Simulation summary

- c-Si, nearest-neighbor Au<sub>Si</sub>–Li<sub>i</sub> pair, charge +1, spin 3/2, about C3v symmetry, nucleus: Si with 3 Si at 2.34 Å and 1 Au at 2.42 Å, 2.42 Å from the atom with the most spin: DD-PBE0 on HSE06 geometries (remark: the ground state is unsure; the isotropic part lacks core polarization) isotropic HFCC of ²⁹Si -8.28 MHz, A<sub>dip</sub>(²⁹Si) (A∥ = A<sub>iso</sub> + 2A_dip) -9.08 MHz
- 4H-SiC, Cd<sub>Si</sub> defect, 4H polytype, charge 0, spin 1, on the hexagonal site of Si, about Cs symmetry, nucleus: Si with 4 C at 1.85 to 1.89 Å, 1.85 Å from the atom with the most spin, mean of 2 alike: HSE (remark: rough, as it's sensitive to the k-mesh; the isotropic part lacks core polarization) isotropic HFCC of ²⁹Si 13.2 MHz, A<sub>dip</sub>(²⁹Si) (A∥ = A<sub>iso</sub> + 2A_dip) -0.76 MHz